Computed values

Crystal, Space group, Method, Result
Al2GaZn, P63/mmc, DFT-r2SCAN, electronic density of states at the Fermi level N(EF) 0.32 per eV per atom
GaPtRhMn, I-4m2, r2SCAN + SOC, MAE density 3.30 MJ/m³; anisotropy energy E_ani 1.2 meV per magnetic atom
Li2CrTi2S6, C2/m, r2SCAN shifted to the HSE06 gap, refractive index n along [010] at λ = 589 nm 2.46; index of refraction at 589 nm almost perpendicular to the ab-plane 2.70; refractive index at 589 nm in a direction 7° from the a axis 3.52
SnIn3La8, Pmmn, DFT-r2SCAN, La–La nearest-neighbor distance 3.14 Å; closest La–In contact distance 3.26 Å; closest La–Sn contact distance 3.26 Å
CoMnScGe2, I-4m2, DFT-r2SCAN, n(Ge 4s) per atom summed over filled states 1.4; occupied Ge 4s band center relative to the Fermi level -9.58 eV; n(Ge 4p) per atom summed over filled states 3.3; occupied Ge 4p band center relative to the Fermi level -3.65 eV
OsRbCl6, R-3m, r2SCAN+rVV10, separation of the two highest valence bands in the VBM spin channel 0.00 eV
CoNi3Rh2, C2/m, DFT-r2SCAN, electronic density of states at the Fermi level N(EF) 1.01 per eV per atom
Ti3SiC, Cmcm, DFT-r2SCAN, elastic tensor component C11 270 GPa; elastic tensor component C12 133 GPa; elastic tensor component C13 119 GPa; elastic tensor component C22 247 GPa; elastic tensor component C23 95.3 GPa; elastic tensor component C33 365 GPa